When TeSeO4 (space group Pmc2_1) is calculated with rVV10 (remark: doubtful: the cell and its end members may not have kept one structure), the mixing enthalpy with respect to Pmc21 SeO2 and Pmc21 TeO2 is -3.564 meV per atom.